When an In₂CrTiF₈(11̄1) slab [No. 2] (terminated by half a layer of In₂F₂, with F, F, F, CrTi, F, F, F and In₂F₂ beneath, from the bulk band edges) is calculated with r2SCAN+U+rVV10, the ionization potential is 5.04 eV.
When the (132) facet of Cd<sub>4</sub>BeTe<sub>5</sub> [I-4] (Te termination above Cd<sub>4</sub>BeTe<sub>3</sub>, from the bulk band edges) is calculated with hybrid DFT (HSE06), the ionization potential is 5.74 eV.
When the (111) facet of BaSe<sub>2</sub> [C2/c] (Se termination above Ba, Se and Se, from the bulk band edges) is calculated with r2SCAN+rVV10, the ionization potential is 4.72 eV.
We ran DFT (r2SCAN) on the (011) surface of ZnGa2O4 [Imma] (ending in half a plane of Zn2Ga over O, from the bulk band edges) and found that its ionization potential is 5.58 eV.
We ran hybrid DFT (HSE06) on the (10-12) facet of LaCuZnP<sub>2</sub> [P3m1] (P termination above LaCu, from the bulk band edges) and found that its ionization potential is 3.92 eV.
When the (11-20) facet of CsNiI<sub>3</sub> [P6<sub>3</sub>/mmc] (I termination above CsNiI, from the bulk band edges) is calculated with hybrid DFT (HSE06), the ionization potential is 6.26 eV.
When the (100) surface of YCuO3 [Pbcm] (ending in YO2 over O, from the bulk band edges) is calculated with hybrid DFT (HSE06), the ionization potential is 6.51 eV.
We ran DFT (r2SCAN) on the (001) facet of BeZnSi<sub>2</sub>As<sub>4</sub> [I-4] (half a plane of As termination above BeSi, from the bulk band edges) and found that its ionization potential is 5.63 eV.
We ran DFT (r2SCAN) on the (100) facet of NaAlSi<sub>2</sub>O<sub>6</sub> jadeite (half a plane of NaAl termination above O, from the bulk band edges) and found that its ionization potential is 5.54 eV.
When the (02-3) facet of Ge<sub>7</sub>Si<sub>25</sub> [P1] (Ge<sub>2</sub>Si<sub>14</sub> termination above Ge<sub>5</sub>Si<sub>11</sub>, from the bulk band edges) is calculated with hybrid DFT (HSE06), the ionization potential is 5.22 eV.
We ran DFT (r2SCAN) on the (001) facet of PrY<sub>3</sub>S<sub>6</sub> [P2<sub>1</sub>/m] (S termination above YS, from the bulk band edges) (remark: 4f levels left out) and found that its ionization potential is 5.20 eV.
We ran DFT (r2SCAN) on the (11-20) facet of La<sub>3</sub>NiAlS<sub>7</sub> [P6<sub>3</sub>] (half a plane of S termination above half a plane of Ni<sub>2</sub>Al<sub>2</sub>S<sub>2</sub>, half a plane of S and La, from the bulk band edges) and found that its ionization potential is 5.73 eV.
We ran DFT (r2SCAN) on the (001) facet of Ge<sub>2</sub>TeS [P2<sub>1</sub>/m] (Te termination above Ge, from the bulk band edges) and found that its ionization potential is 4.65 eV.
We ran hybrid DFT (HSE06) on the (10-11) facet of Y<sub>2</sub>(CN<sub>2</sub>)<sub>3</sub> [R-3c] (CN<sub>2</sub> termination above N, from the bulk band edges) and found that its ionization potential is 7.50 eV.
We ran r2SCAN+rVV10 on the (111) surface of TlI [Cmcm] (ending in Tl over I, from the bulk band edges) and found that its ionization potential is 5.63 eV. Experimentally, TlI (Cmcm) has an ionisation energy of 5.6 eV (p-type).
We ran hybrid DFT (HSE06) on the (11-1) surface of C6H8MnO4 [C2/c] (ending in H over H and MnHO, from the bulk band edges) and found that its ionization potential is 6.27 eV.